NiZrO₃ (R3̄)
functional: mTASK
net spin moment: 0.40 μB/atom

SrYGa₄ (F4̄3m)
functional: r²SCAN
density: 6.058 g cm⁻³
mean nearest-neighbour distance: 2.960 Å
unit-cell edge length a: 7.934 Å
mean bond length at the Ga site for 6-fold coordination: 2.805 Å

CsKZrF₆ (P312)
functional: PET-MAD-S 1.6 (machine-learned potential)
polycrystalline shear modulus in the Voigt-Reuss-Hill approximation: 5.56 GPa
Hill-averaged Young's modulus: 15.06 GPa
ν_VRH: 0.354
polycrystalline longitudinal elastic wave velocity vl: 2.857 km s⁻¹
transverse sound velocity vt of the polycrystalline aggregate: 1.358 km s⁻¹
Debye temperature derived from elastic moduli: 159.7 K

PbCd₄Se₅ (Imm2), sheared by +5.4% between the [100] and [010] axes
functional: HSE06
theoretical Eg (direct): 2.156 eV
energy relative to the unstrained structure: 2.041 meV/atom
shearing stress (τ): 0.393 GPa

Mg₂ScSn (P4/mmm), biaxially strained by -1.2% in the (001) plane
functional: r²SCAN
strain perpendicular to the (001) plane: 0.610 %

ordered Hg₀.₄Zn₀.₆Se (R3m)
functional: r²SCAN
density: 6.510 g cm⁻³
mean nearest-neighbour distance: 2.507 Å
unit-cell edge length a: 4.132 Å
cell length c: 51.36 Å
mean bond length between the Hg site and its 4 nearest neighbours: 2.635 Å

HfRu₂In (Fm3̄m)
functional: LDA
density of states within about 0.2 eV of the Fermi energy: 1.050 states/eV per atom
Fermi velocity averaged over the Fermi surface: 2.912 10⁵ m/s
polycrystalline shear modulus in the Voigt-Reuss-Hill approximation: 86.83 GPa
Hill-averaged Young's modulus: 230.2 GPa
elastic stiffness c11: 308.4 GPa
elastic stiffness c12: 175.3 GPa

Ba₂SrWO₆ (Fm3̄m), using the Ba₂CaWO₆ cell parameters
functional: r²SCAN
theoretical energy band gap: 3.40 eV